DFT results

compound; space group; theory; calculated minimum direct band gap [eV]; calculated fundamental gap including spin–orbit effects [eV]; calculated lowest direct energy gap with spin–orbit effects [eV]
FrBr; Fm-3m; HSE; 5.10; 4.73; 4.87